First-principles data

compound & case & theory & remark & result \\
\hline
amorphous InGaZnO$_{4}$ with a low mass density of 5.24 g cm⁻³ & Zn atom (bonded to 4 O at 1.92 to 2.03 Å), quenched, defect-free, sample ID 3 & LAK on r²SCAN geometries & such values missed their lab check; a learned potential made the glass; the sign means little, as η is near 1 & ⁶⁷Zn NMR quadrupolar coupling parameter C_Q 22.1 MHz \\
amorphous oxide with a metal composition of In:Ga:Zn = 1:1:2 & Zn atom (bonded to 4 O; 3.20 Å from the defect) at interstitial H (charge -1; as H on metal; nearest metals Zn at 1.8 Å, In at 1.9 Å, Zn at 2.9 Å, Ga at 3.0 Å and Zn at 3.2 Å) & HSE06 on r²SCAN geometries & such values missed their lab check; a learned potential made the glass; usually not the lowest form at this charge; the sign means little, as η is near 1 & ⁶⁷Zn NMR quadrupolar coupling parameter C_Q -23.5 MHz \\
amorphous Ga-Zn-O with Ga:Zn = 1:5 & Zn atom (bonded to 4 O at 1.90 to 2.02 Å), quenched, defect-free, sample ID 1 & r²SCAN & such values missed their lab check; a learned potential made the glass & ⁶⁷Zn NMR quadrupolar coupling parameter C_Q 17.7 MHz; quadrupole asymmetry parameter η 0.60 \\
amorphous In-Ga-Zn oxide (In:Ga:Zn = 1:3:2) & Zn atom (bonded to 4 O at 1.90 to 2.02 Å), defect-free, quenched sample 7 & LAK on r²SCAN geometries & such values missed their lab check; a learned potential made the glass & ⁶⁷Zn NMR quadrupolar coupling parameter C_Q -16.8 MHz \\